Q: What does DFT-r2SCAN give for the lanthanum cobalt gallium carbide La2CoGaC (P4/mmm, #123)?
A: The permittivity at 633 nm (ε1) is -7.2 and the permittivity at 633 nm (ε2) is 16.

Q: What does DFT-r2SCAN give for HfCu2Au (Pmmn)?
A: The permittivity at 633 nm (ε1) is 5.2 and the permittivity at 633 nm (ε2) is 16.

Task: estimate the DFT-r2SCAN result for intermetallic Ba2IrPdGa6 (R-3m, #166).
Answer: permittivity at 633 nm (ε1) 4.0 and permittivity at 633 nm (ε2) 17

Q: What does DFT-r2SCAN give for intermetallic Mg3Rh2Ag2 (Cmmm, #65)?
A: The permittivity at 633 nm (ε1) is -10 and the permittivity at 633 nm (ε2) is 14.

Task: estimate the DFT-r2SCAN result for CaCu6O8 (Fm-3m).
Answer: permittivity at 633 nm (ε1) 2.0 and permittivity at 633 nm (ε2) 4.8

Task: estimate the DFT-r2SCAN result for intermetallic SrCu3 (Pmmn, #59).
Answer: permittivity at 633 nm (ε1) -8.8 and permittivity at 633 nm (ε2) 9.2

Task: estimate the DFT-r2SCAN result for the magnesium zirconium indium nitride MgZr4InN2 (P-6m2, #187).
Answer: permittivity at 633 nm (ε1) 2.4 and permittivity at 633 nm (ε2) 18

Q: What does DFT-r2SCAN give for the yttrium iridium phosphide Y2Ir12P7 (P-3, #147)?
A: The permittivity at 633 nm (ε1) is 12 and the permittivity at 633 nm (ε2) is 15.

Q: What does DFT-r2SCAN give for intermetallic La2Rh2Ga (Immm, #71)?
A: The permittivity at 633 nm (ε1) is 1.8 and the permittivity at 633 nm (ε2) is 16.

Q: What does DFT-r2SCAN give for intermetallic NiCu4Zn3 (C2/m, #12)?
A: The permittivity at 633 nm (ε1) is -16 and the permittivity at 633 nm (ε2) is 19.

Q: What does DFT-r2SCAN give for ordered Mg0.5Zn0.5Ru (P4mm, #99)?
A: The permittivity at 633 nm (ε1) is 9.4 and the permittivity at 633 nm (ε2) is 55.

Task: estimate the DFT-r2SCAN result for Ba2GePd6Sb (C2/m, #12).
Answer: permittivity at 633 nm (ε1) 2.4 and permittivity at 633 nm (ε2) 18